First-principles data

a mean-field microkinetic model on r²SCAN+rVV10//rev-vdW-DF2 (worse than guessing on published processes) predicts that Rh(acac)3-based thermal ALD of rhodium on rhodium (111) with B2H6 as the reactant gas (doses: 10 Pa for 2 s then 100 Pa for 10 s, with 5 s purges, acac: acetylacetonate) (remark: this model missed its lab check; the model has no sink for the precursor's carbon, so any that stays limits growth; saturation is unsure, as dense layers rebuild the surface; the slab's lower magnetic state isn't used; no growth of Rh, with solid B favoured; that may be false, as this functional puts deposition too far uphill) has a net Rh growth per cycle (200 °C) of 0.00 atoms/nm², a net Rh growth per cycle (300 °C) of 0.00 atoms/nm² and a net Rh growth per cycle (400 °C) of 0.00 atoms/nm².